Computed values

| Compound | Space group | System | Functional | Remark | Lowest optical phonon at the zone centre (negative if imaginary) [cm⁻¹] |
|---|---|---|---|---|---|
| ScIn3O6 | R3 | - | PET-OMat-S (machine-learned potential) | - | 123.7 |
| Ge1 O4 Sn1 | Cmmm | - | PET-MAD-S 1.6 (machine-learned potential) | - | 136.9 |
| Hg2 S1 Se1 | P3m1 | under uniaxial strain of +2% in the [0001] direction | PET-OMat-S (machine-learned potential) | - | 24.55 |
| NbSn2S6 | P-3m1 | - | LDA | - | 31.78 |
| GaInAsBi | P3m1 | - | LDA | - | 28.17 |
| Ir1 Si8 Ti4 W3 | Pm | - | PET-MAD-S 1.6 (machine-learned potential) | doubtful: it relaxed to a cell whose proportions differ from the given one's by over 8% | 69.64 |
| chromium(III) chloride | - | atomically thin sheet, +3% equibiaxial in-plane strain | PBE | - | 99.91 |
| Cu6 Mo1 S8 Sn1 | Pm | - | PET-MAD-S 1.6 (machine-learned potential) | - | 55.82 |